| crystal | method | remark | index of refraction at 1550 nm |
|---|---|---|---|
| amorphous As–Sb–Te–Se (19 at.% As, 21 at.% Sb, 25 at.% Te and 35 at.% Se) | r2SCAN with HSE06's shift | a learned potential made the glass | 3.721 |
| amorphous As46Se29S20Te5 | r2SCAN with HSE06's shift | a learned potential made the glass | 2.895 |
| amorphous In6Se94 | r2SCAN with HSE06's shift | a learned potential made the glass | 2.662 |
| amorphous Ge–Sb–Se (18 at.% Ge, 26 at.% Sb and 56 at.% Se) | r2SCAN with HSE06's shift | a learned potential made the glass | 3.214 |
| amorphous Ge13Te87 | r2SCAN with HSE06's shift | a learned potential made the glass | 4.818 |
| amorphous Sb24Ge23In15Te38 | r2SCAN with HSE06's shift | a learned potential made the glass | 5.128 |
| amorphous As–Sb–Te (21 at.% As, 32 at.% Sb and 47 at.% Te) | r2SCAN with HSE06's shift | a learned potential made the glass | 4.891 |
| amorphous Ge–As–Se (39 at.% Ge, 22 at.% As and 39 at.% Se) | r2SCAN with HSE06's shift | a learned potential made the glass | 3.747 |
| amorphous Ge–Te–Se (33 at.% Ge, 31 at.% Te and 36 at.% Se) | r2SCAN with HSE06's shift | a learned potential made the glass | 3.157 |
| amorphous Ge–P–Te–S (20 at.% Ge, 14 at.% P, 59 at.% Te and 7 at.% S) | r2SCAN with HSE06's shift | a learned potential made the glass | 4.227 |
| amorphous As37Ge17Sb15Te31 | r2SCAN with HSE06's shift | a learned potential made the glass | 4.582 |
| amorphous Sb–Te (34 at.% Sb and 66 at.% Te) | r2SCAN with HSE06's shift | a learned potential made the glass | 5.116 |
| amorphous Ga–Ge–Sb–Te (8 at.% Ga, 12 at.% Ge, 14 at.% Sb and 66 at.% Te) | r2SCAN with HSE06's shift | a learned potential made the glass | 4.501 |
| amorphous In–Ge–As–Se (10 at.% In, 8 at.% Ge, 50 at.% As and 32 at.% Se) | r2SCAN with HSE06's shift | a learned potential made the glass | 3.516 |
| amorphous Ge–As–Te–Se (32 at.% Ge, 20 at.% As, 20 at.% Te and 28 at.% Se) | r2SCAN with HSE06's shift | a learned potential made the glass | 3.584 |
| amorphous Ge–As–Te–Se (15 at.% Ge, 7 at.% As, 14 at.% Te and 64 at.% Se) | r2SCAN with HSE06's shift | a learned potential made the glass | 2.741 |
| amorphous Ge–Te–Se (5 at.% Ge, 85 at.% Te and 10 at.% Se) | r2SCAN with HSE06's shift | a learned potential made the glass | 4.709 |
| amorphous Si–Te (45 at.% Si and 55 at.% Te) | r2SCAN with HSE06's shift | a learned potential made the glass | 3.076 |
| amorphous Ga–Te–Se (29 at.% Ga, 63 at.% Te and 8 at.% Se) | r2SCAN with HSE06's shift | a learned potential made the glass | 3.842 |
| amorphous Sb31As29S30Se10 | r2SCAN with HSE06's shift | a learned potential made the glass | 3.427 |
| amorphous Ge–Te–Se (26 at.% Ge, 31 at.% Te and 43 at.% Se) | r2SCAN with HSE06's shift | a learned potential made the glass | 2.948 |
| amorphous Ge–Se–S (49 at.% Ge, 28 at.% Se and 23 at.% S) | r2SCAN with HSE06's shift | a learned potential made the glass | 3.222 |
| amorphous In–Sb–Te (18 at.% In, 44 at.% Sb and 38 at.% Te) | r2SCAN with HSE06's shift | a learned potential made the glass | 5.381 |
| amorphous Si21Ge5Se64Te10 | r2SCAN with HSE06's shift | a learned potential made the glass | 2.304 |